Calculations on LaRu2Ga2B (P4/mmm) with DFT-PBEsol yield a lowest optical phonon at the zone centre (negative if imaginary) of 91.28 cm⁻¹, a resistivity from phonons at 300 K (in the basal plane) of 25.62 μΩ cm, a resistivity from phonons at 300 K (along c) of 22.12 μΩ cm, an electron-phonon coupling constant λ of 0.156 and an electrons' mean free path at 300 K of 12.62 nm.
Calculations on Ca2Na2SeTeF2 (P4mm) with DFT-HSE06 yield a lowest optical phonon at the zone centre (negative if imaginary) of 53.17 cm⁻¹.